Simulation summary

an index that was given by hand predicts that Bi₂Ti₂O₇ [Ima2, orthorhombic] (gap: HSE06, wavelength: 248, period: 100, width: 30, height: 150) (remark: with an index that was given by hand) has an extinction ratio of the wire grid at 248 nm of 49.6 dB, a wire-grid transmission for the passed polarisation at 248 nm of 42 %, an index of refraction of the film at 248 nm of 2.71 and a film k at 248 nm of 1.53.
Meep, on r²SCAN+D4 predicts that Hf₄AsN₄Br₂ [R3̄m, rhombohedral] has an extinction ratio of the wire grid at 248 nm of 48.9 dB and a wire-grid transmission for the passed polarisation at 248 nm of 40 %.
Meep, on r²SCAN gives NaY₃Se₄ [I4/mmm, tetragonal] an extinction ratio of the wire grid at 248 nm of 40.3 dB and a wire-grid transmission for the passed polarisation at 248 nm of 42 %.